When C6H18MnN4Se3Sn (space group P-1) is calculated with r2SCAN+rVV10, the VB1–VB2 splitting in the spin channel of the VBM is 0.17 eV.
When C2 Ga1 S1 V4 (space group P-6m2) is calculated with r2SCAN, the interband imaginary permittivity ε″ at 3 eV is 14 and the interband imaginary permittivity ε″ at 5 eV is 14.
We ran r2SCAN on Co3 Ga1 Y2 (space group P6_3/mmc) and found that its R(450 nm) is 55 %, its R(550 nm) is 54 %, its R(633 nm) is 59 % and its R(650 nm) is 59 %.
When Br1 F2 N3 Sr6 (space group P-3m1) is calculated with HSE06, the calculated band gap is 2.61 eV.
When C12H12F6N4Si (space group P-1) is calculated with r2SCAN+rVV10, the Si 3p electron count per atom (filled states) is 0.6, the centroid of the occupied Si 3p PDOS (E_VBM = 0) is -5.36 eV, the C 2p electron count per atom (filled states) is 2.7, the centroid of the occupied C 2p PDOS (E_VBM = 0) is -4.80 eV, the N 2p electron count per atom (filled states) is 3.2 and the centroid of the occupied N 2p PDOS (E_VBM = 0) is -6.06 eV.
We ran r2SCAN+rVV10 on As2 Ba1 Bi1 Na3 Sr2 (space group Amm2) and found that its electron band mass is 0.19 m_e.
We ran r2SCAN on Mn3 N1 Zn2 (space group P4_132) and found that its mean Mn Bader volume is 11.1 Å^3, its mean Zn Bader volume is 14.0 Å^3 and its mean N Bader volume is 10.2 Å^3.
When HfS (space group I41md) is calculated with HSE06, the calculated band gap is 0.32 eV.
When Ir1 La1 Rh2 (space group R-3m) is calculated with r2SCAN, the volume-normalised absorption cross-section of a small spherical particle in water over 400–700 nm is 12 μm²/μm³ and the volume-normalised absorption cross-section of a small spherical particle in water over 700–1350 nm is 3.2 μm²/μm³.
When Au1 K3 O2 (space group P4_2/mnm) is calculated with HSE06, the calculated min. direct gap is 3.61 eV, the calculated band gap including spin-orbit coupling is 3.43 eV and the calculated smallest same-k valence-to-conduction gap with SOC is 3.48 eV.
We ran r2SCAN on Ca6 H1 N6 V2 (space group R-3) and found that its EFG Vzz (Ca) is 4.25 ×10²¹ V/m², its Ca quadrupolar asymmetry parameter ηQ is 0.58, its Ca quadrupolar coupling constant CQ (absolute value) is 4.20 MHz, its highest ν_NQR(Ca) is 0.868 MHz, its EFG Vzz (V) is 6.31 ×10²¹ V/m² and its V quadrupolar asymmetry parameter ηQ is 0.48.
We ran r2SCAN+rVV10 on Cs3Bi2Br9 (space group P-3m1) and found that its mh (∥ ab) is 2.4 m_e and its mh* along c is 0.64 m_e.
We ran r2SCAN on Ca1 Cu1 F6 Sr1 (space group P-31c) and found that its calculated min. direct gap is 1.17 eV.
We ran r2SCAN+rVV10 on Cl8 Hg1 Pb3 Tl2 (space group R3m) and found that its mean atoms-in-molecules (AIM) charge on Tl is 0.77 e, its mean atoms-in-molecules (AIM) charge on Pb is 1.32 e, its mean atoms-in-molecules (AIM) charge on Hg is 0.02 e and its mean atoms-in-molecules (AIM) charge on Cl is -0.69 e.
We ran r2SCAN shifted to the HSE06 gap on chalcopyrite CuBS2 and found that its direct-transition absorption onset at α = 1 × 10⁴ cm⁻¹ is 3.33 eV, its calculated absorption onset relative to the band gap is 0.57 eV, its direct-transition absorption onset at α = 10 × 10⁴ cm⁻¹ is 3.94 eV, its coefficient of direct absorption for 589 nm light is 0.00 per μm and its ideal solar cell efficiency for a 0.5 μm thick absorber with direct absorption only is 1.7 %.
When Hf3Mn2Pt (space group P4/mmm) is calculated with r2SCAN, the unscreened intraband plasma energy is 3.54 eV, the smallest principal Drude plasma energy ħω_p is 3.35 eV, the energy of the lowest plasmon mode is 15.82 eV, the solar absorptance αs (opaque) is 44 %, the daylight transmission at 10 nm thickness is 20 % and the spectral extent of optical hyperbolicity is 0.00 eV.